VMnAl2 (P4/mmm) / DFT (r2SCAN) / net spin moment: 0.83 μB/atom
Co5Ru2 (C2/m) / DFT (PBEsol) / DOS near EF (about ±0.2 eV): 1.452 states/eV per atom / DOS spin polarization near EF: -11.63 % / largest atomic spin magnetic moment: 0.935 μB
FeRh2Al3 (P4/mmm) / PET-OMat-S (machine-learned potential) / C44: 115.5 GPa / polycrystalline Poisson's ratio ν (Hill average): 0.248 / longitudinal wave speed cL in a polycrystal: 6.703 km s⁻¹ / polycrystalline transverse sound velocity: 3.881 km s⁻¹ / Debye temperature ΘD from the average sound velocity: 546.7 K
Sn4GeSiC2 (Pm), at a pressure of 2 GPa / hybrid DFT (HSE06) / computed electronic band gap: 0.00 eV
corundum-type Ti2O3 (R-3c), under uniaxial strain of -1.5% in the [1-100] direction / SOGGA11 / DOS near EF (about ±0.2 eV): 0.586 states/eV per atom
cubic BaTiO3, -2.4% biaxial strain parallel to (001), zero out-of-plane strain / DFT (r2SCAN) / computed electronic band gap: 2.25 eV [experiment: unstrained BaTiO3 (Pm-3m): band gap 3.41 eV (thermal gap from high-temperature equilibrium conductivity (above 600 C), conductivity minimum vs PO2)]
Ti3Nb (Pmmn), shear strain of +1.5% between the [100] and [010] directions / DFT (r2SCAN) / avg. NN distance rNN: 2.759 angstrom / shortest Ti–X distance (X in the first shell): 2.748 angstrom / longest Ti bond length in the first coordination shell: 3.048 angstrom
NiSi2P3 (Imm2), under uniaxial strain of +1.5% in the [001] direction / PBEsol+DMFT / computed electronic band gap: 0.00 eV
CrN (I4/mmm), under uniaxial strain of -1% in the [100] direction / DFT (PBEsol) / net spin moment: 0.00 μB/atom
Na2Al2As3 (P21/c), +2.4% biaxial strain in the (010) plane, other dimensions held / hybrid DFT (HSE06) / avg. NN distance rNN: 2.626 angstrom / shortest Al–X distance (X in the first shell): 2.456 angstrom / longest Al bond length in the first coordination shell: 2.584 angstrom
CoNiCl6 (P-31m) / rev-vdW-DF2 (remark: doubtful: the average over energy may be far from the value at the Fermi level itself, and can even change the other way) / DOS near EF (about ±0.4 eV): 0.504 states/eV per atom
C10H8BCl2N2 (P-1) / HSE06+D3(BJ) / computed electronic band gap: 0.31 eV
In3Al3P4As2 (P3m1), +1% biaxial strain in the (0001) plane / hybrid DFT (HSE06) / lattice constant a: 4.103 angstrom / length of lattice vector c: 19.88 angstrom / calculated density: 4.006 g/cm3 / avg. NN distance rNN: 2.468 angstrom / shortest As–X distance (X in the first shell): 2.444 angstrom / longest As bond length in the first coordination shell: 2.575 angstrom
NbS3-I (P-1), +1.6% biaxial strain in the (001) plane / rev-vdW-DF2 / volume: 19.4 A^3/atom
LaPdCuZn (R3m) / hybrid DFT (HSE06) / Debye temperature ΘD from the average sound velocity: 236.4 K
C28H14Cl2N4 (P-1), biaxially strained by +0.75% in the (001) plane / PBEsol+D3 (remark: doubtful: the gap is so narrow that the bands may be crossed or inverted) / computed Eg (direct): 0.153 eV
Mg2ZnS2Se (I4mm) / DFT (PBEsol) / formation enthalpy: -1.08 eV/atom
Y2Co4Si3P (P4mm), under uniaxial strain of +1% in the [110] direction / DFT (r2SCAN) / ⟨ε⊥⟩: -0.244 %
Ga3As2Se (P-3m1) / hybrid DFT (HSE06) / computed electronic band gap: 0.00 eV
Sr3Mg2P4 (C2/m), biaxially strained by +1% in the (100) plane / DFT (r2SCAN) / lattice constant a: 15.99 angstrom / lattice constant b: 4.380 angstrom / length of lattice vector c: 6.916 angstrom / calculated density: 3.225 g/cm3 / avg. NN distance rNN: 2.675 angstrom / shortest Sr–X distance (X in the first shell): 3.065 angstrom
NbCo6Ni5 (Cmmm) / hybrid DFT (HSE06) / computed electronic band gap: 0.00 eV
Mg2NiPdO6 (R3) / PET-OMat-S (machine-learned potential) / volume: 10.2 A^3/atom
In4Sn4Bi3Sb (P-43m), at a pressure of 1.5 GPa / MS-B86bl (remark: doubtful) / DOS near EF (about ±0.4 eV): 0.324 states/eV per atom
MgZrIrIn (F-43m) / DFT (r2SCAN) / C44: 95.93 GPa / polycrystalline Poisson's ratio ν (Hill average): 0.328 / longitudinal wave speed cL in a polycrystal: 4.662 km s⁻¹ / polycrystalline transverse sound velocity: 2.358 km s⁻¹ / Debye temperature ΘD from the average sound velocity: 300.6 K